Simulation summary

## hcp xenon
r²SCAN+rVV10 results
density of states effective mass for electrons: 0.38 mₑ
NC (300 K): 6e+18 cm⁻³
energy difference between the first and second conduction bands: 1.35 eV
mh: 3.6 mₑ
valence band DOS mass: 7.2 mₑ
effective density of states for holes at T = 300 K: 4.8e+20 cm⁻³

## LuCaLi2F8 in #82
r2SCAN results
mean atoms-in-molecules (AIM) charge on Li: 0.92 e
mean atoms-in-molecules (AIM) charge on Ca: 1.70 e
mean atoms-in-molecules (AIM) charge on Lu: 2.45 e
mean atoms-in-molecules (AIM) charge on F: -0.75 e

## TiLiRbO3 in #63
r2SCAN results
formation energy from the elements: -2.72 eV/atom

## CuAgGe2Te4 in #42
r²SCAN+rVV10 results
volume-specific absorption cross-section σ_abs/V of a small sphere in H₂O (400–700 nm): 10 μm²/μm³
volume-specific absorption cross-section σ_abs/V of a small sphere in H₂O (700–1350 nm): 6.0 μm²/μm³

## YbCsCl3 in #221
r²SCAN+rVV10 results
incompressibility: 31 GPa

## Ag6GaAl in P4/mmm
r2SCAN results
reflectance at 450 nm: 71 %
reflectance at 550 nm: 83 %
reflectance at 633 nm: 85 %
reflectance at 650 nm: 86 %

## Ga4CoCa in #51
r2SCAN results
Im ε_inter at ħω = 0.5 eV: 37
Im ε_inter at ħω = 0.75 eV: 18
Im ε_inter at ħω = 1 eV: 16
Im ε_inter at ħω = 1.25 eV: 22
Im ε_inter at ħω = 1.5 eV: 27
Im ε_inter at ħω = 2 eV: 34

## AuGe12Si16P3 in #1
r2SCAN results
nearest-neighbour P–P distance: 2.28 angstrom
distance between the nearest silicon and phosphorus atoms: 2.28 angstrom
nearest-neighbour Si–Si distance: 2.32 angstrom
distance between the nearest germanium and phosphorus atoms: 2.34 angstrom
distance between the nearest gold and silicon atoms: 2.36 angstrom
distance between the nearest germanium and silicon atoms: 2.36 angstrom

## Pt3MnLa2Si4 in #115
r2SCAN results
C11: 220 GPa
C12: 68.7 GPa
C13: 104 GPa
C33: 206 GPa
C44: 80.7 GPa
C66: 48.5 GPa

## Na4IrO4 in I4/m
r2SCAN results
size of the spin moment per iridium atom with spin-orbit interaction included: 1.12 μ_B
size of the spin moment per oxygen atom with spin-orbit interaction included: 0.27 μ_B

## Y6GeSe4 in Cmcm
r²SCAN+rVV10 results
mean atoms-in-molecules (AIM) charge on Y: 1.51 e
mean atoms-in-molecules (AIM) charge on Ge: -2.47 e
mean atoms-in-molecules (AIM) charge on Se: -1.64 e

## La2Pd4InSi3 in P-4m2
r2SCAN results
real dielectric function ε1(633 nm): -2.7
imaginary part of the dielectric function at 633 nm: 13